Q: What does RPBE on r²SCAN geometries give for Al migration by the interstitial mechanism in NiSi (Pnma) (axes b < a < c) (remark: not checked against measurements)?
A: The migration energy along [010] is 1.39 eV, the migration energy in the (100) plane is 1.61 eV, the Em (3D) is 1.77 eV, the solution energy at the highest saddle point, relative to bulk Al is 3.45 eV, the energy of the true interstitial relative to the lowest-energy configuration, in which it occupies a host site is 0.70 eV and the diffusion barrier between interstitial sites, excluding paths that rest on a host atom's site is 0.91 eV.

Q: What does rev-vdW-DF2 give for SiO on the Si-terminated (10-12) surface of TaSi2 (remark: this method missed its lab check)?
A: The chemisorption or physisorption energy (negative if bound) is -2.68 eV and the formation energy w.r.t. H2O(g) + SiH4(g) + H2(g) is -1.38 eV.

Q: What does r2SCAN give for InAs (F-43m) with Sn on 1.56% of the In sites (2.8×10²⁰ cm⁻³) (periodic array of neutral dopants, at the undoped r2SCAN+rVV10 lattice, no spin-orbit coupling) (remark: not checked against measurements)?
A: The calculated intrinsic band gap of the host material is 0.128 eV.

Task: estimate the r2SCAN result for a complex of an In-site vacancy and a N dopant on an O site in monoclinic InGaZnO4 (P2/m, monoclinic) (Ga and Zn ordered in rows, charge +4, C1 symmetry, local vibrational mode: the 2nd highest of 5) (remark: its lab check passed, but had no case like this; the structure may be metastable in r2SCAN).
Answer: harmonic ¹⁴N → ¹⁵N isotope shift for the defect N atom -24.3 cm-1

Q: What does r2SCAN give for a free-standing [100] nanowire (d = 0.46 nm) of tetragonal MoSi2 (I4/mmm, tetragonal) (modeled as a periodic Mo2Si2 cell of 4 atoms) (remark: this method missed its lab check on elements' work functions; magnetic here, unlike the bulk, perhaps spuriously)?
A: The work function is 4.30 eV.

Q: What does r²SCAN+SOC give for tetragonal Li2CuSn2 (I4_1/amd, tetragonal) (r²SCAN geometry)?
A: The average Fermi velocity is 8.64 ×10⁵ m/s.

Task: estimate the ωB97M-V/SMD//B3LYP-D4 result for the aqueous cleavage of the B-O bond of B(OH)2-OSi(OH)3 (a cluster model of borosilicate glass) by NH2OH (by its O) (microsolvated by 3 extra waters, 1 mol/L etchant, associative route) (remark: this method missed its lab check).
Answer: gas-phase electronic energy component of the Gibbs free energy of activation at 25 °C 9.5 kJ mol⁻¹, ΔΔG‡_solv (continuum model, 25 °C) -25.4 kJ mol⁻¹, ZPE part of the Gibbs barrier (25 °C) 7.1 kJ mol⁻¹, thermal enthalpy contribution to ΔG‡ at 25 °C -3.5 kJ mol⁻¹ and −TΔS contribution to ΔG‡ at 25 °C 62.0 kJ mol⁻¹

Q: What does r2SCAN give for F trapped at a vacancy of Al in OsAl (Pm-3m) (F next to 2 Al, one Os atom moved from its own site to a site of Al, including the vacancy's formation, F taken from HF with release of H2, removed Al referred to the pure element) (remark: not checked against measurements)?
A: The E_sol (no ZPE) is 3.89 eV and the E_sol (with ZPE) is 3.81 eV.

Task: estimate the PBEsol result for Ru_6 on β-Si3N4(10-10) (4.5 NH2 nm⁻² and 4.5 NH nm⁻²) (most stable cluster geometry obtained, surface reaction not included) (remark: the same calculation in r2SCAN+rVV10 missed its lab check; rests on an intact structure that is metastable against reacting with the surface).
Answer: energy cost of dividing into two surface-bound clusters with 3 and 3 atoms 6.46 eV

Q: What does r²SCAN+rVV10 + harmonic transition-state theory on rescaled rev-vdW-DF2 geometries and vibrations give for outward diffusion of B at the Al/Ni-terminated NiAl(110) surface (1.4 B atoms/nm², from its most stable site 2.15 to 4.3 Å deep to that up to 2.15 Å deep) (remark: not checked against measurements; a whole plane shifted sideways, so it may depend on the slab's size)?
A: The log₁₀ k (T = 200 °C, k in s⁻¹) is 12.5, the log₁₀ k (T = 300 °C, k in s⁻¹) is 12.6 and the log₁₀ k (T = 400 °C, k in s⁻¹) is 12.6.

Task: estimate the HSE06 result for H interstitial in amorphous In-Ga-Zn-O (In:Ga:Zn = 1:3:2) (remark: a learned potential made the glass; not checked against measurements).
Answer: site-to-site spread (SD) of the lowest single-hop O–O proton transfer barrier, q = +1 0.23 eV

Task: estimate the B2GP-PLYP-D3(BJ)//ωB97X-D3(BJ) result for the gas-phase dissociative electron attachment e⁻ + Zr(OMe)4(OH2) → Zr(OMe)4⁻ + H2O (remark: not checked against measurements).
Answer: thermodynamic threshold (T = 0 K) 1.00 eV

Task: estimate the r2SCAN result for a Ru dopant on a Ga site in wurtzite GaN (total magnetic moment 1 μB for q = 0 and 2 μB for q = -1, metastable configuration at q = -1) (remark: one charge would lose its carrier to a band; such values missed their lab check).
Answer: E(q = 0, Req of q = -1) − E(q = 0, Req of q = 0) 0.57 eV, Huang-Rhys parameter for charge state 0, from the relaxed geometry of charge state -1 16, accepting-mode phonon energy ħΩ for charge state 0, along the 0/-1 configuration coordinate 30 meV, E(q = -1, Req of q = 0) − E(q = -1, Req of q = -1) 0.52 eV, Huang-Rhys parameter for charge state -1, from the relaxed geometry of charge state 0 15 and accepting-mode phonon energy ħΩ for charge state -1, along the 0/-1 configuration coordinate 29 meV

Task: estimate the r²SCAN+rVV10//rev-vdW-DF2 result for the Al–I bond-breaking step Al[MeC(NMe)2]I2* → Al[MeC(NMe)2]I* + I* on Al3Sc(111) (mixed Al/Sc termination) (Me-amd: N,N'-dimethylacetamidinate) (remark: the same calculation in rev-vdW-DF2 missed its lab check; an adsorbate has partly split).
Answer: activation energy (Ea) relative to the adsorbed reactant state 0.13 eV

Q: What does LAK on r²SCAN geometries give for an H atom (of a hydroxyl; nearest O at 0.980 and 1.79 Å; its O has In at 2.13 Å (which has 5 O), In at 2.37 Å (5 O), In at 2.45 Å (6 O)) at interstitial H (charge -1; as a hydroxyl; nearest metals In at 2.4 Å, Zn at 2.5 Å, In at 2.5 Å, In at 2.8 Å and In at 2.9 Å) in amorphous In-Ga-Zn oxide (In:Ga:Zn = 4:1:1) (remark: such values missed their lab check, which had only other elements; a learned potential made the glass; metals trap two of the electrons, and in HSE06 such forms are almost never as stable as charge +1; includes a lasting rearrangement of the glass)?
A: The ²H NMR quadrupolar coupling parameter C_Q is 0.245 MHz and the η (EFG) is 0.06.

Task: estimate the HSE06//r²SCAN+rVV10 result for the reaction NH2(surface) + 1/2 F2(g) → F(surface) + 1/2 N2(g) + H2(g) on (0001)-oriented AlN with NH2 (θ = 0.75) and NH3 (θ = 0.25) on separate top Al atoms, after F-for-NH2 substitution at an areal density of 3.0 × 10¹⁴ cm⁻² (lateral cell area of 1.00 nm²) (remark: not checked against measurements; the polar slab has an unscreened field).
Answer: mean reaction energy between zero coverage and this coverage -3.48 eV